Simulation summary

* the gas-phase dissociation HOF → OH + F: r2SCAN-D4//ωB97X-D3(BJ) (remark: not checked against measurements) bond dissociation energy D_0 2.00 eV